Simulation summary

We ran HSE06 on r2SCAN geometries on an O atom (bonded to 1 In, 1 Ga and 2 Zn at 1.84 to 2.18 Å) in amorphous InGaZnO4 (cooled at 270 K/ps) (defect-free, quenched sample 4) (remark: such values missed their lab check; a learned potential made the glass; the sign means little, as η is near 1) and found that its ¹⁷O quadrupolar coupling constant C_Q is 2.68 MHz.